First-principles data

PET-OMat-S (machine-learned potential) predicts that tetragonal AgMgSr [P4/nmm] has a wavenumber of the lowest-lying optical phonon at the Brillouin zone centre (negative if imaginary) of 67.79 cm⁻¹.

DFT-PBEsol gives rhombohedral HgIn4P4S [R3m] a wavenumber of the lowest-lying optical phonon at the Brillouin zone centre (negative if imaginary) of 24.45 cm⁻¹.

DFT-PBEsol gives monoclinic Cu2STe2Zr [C2/m] a wavenumber of the lowest-lying optical phonon at the Brillouin zone centre (negative if imaginary) of 39.08 cm⁻¹.

PET-OMat-S (machine-learned potential) predicts that tetragonal Ag5Au4 [I4/mmm] has a wavenumber of the lowest-lying optical phonon at the Brillouin zone centre (negative if imaginary) of 66.93 cm⁻¹.

PET-OMAD-S (machine-learned potential) predicts that hexagonal BiInN2Ti4 [P-6m2] has a wavenumber of the lowest-lying optical phonon at the Brillouin zone centre (negative if imaginary) of 59.54 cm⁻¹.

DFT-PBEsol gives monoclinic AgF5K [C2/m] a wavenumber of the lowest-lying optical phonon at the Brillouin zone centre (negative if imaginary) of 79.91 cm⁻¹.

PET-MAD-S 1.6 (machine-learned potential) predicts that trigonal Al2Au2BaMg [P-3m1] has a wavenumber of the lowest-lying optical phonon at the Brillouin zone centre (negative if imaginary) of 54.88 cm⁻¹.

DFT-PBEsol predicts that orthorhombic O5TiV2 [Cmcm] has a wavenumber of the lowest-lying optical phonon at the Brillouin zone centre (negative if imaginary) of 87.84 cm⁻¹.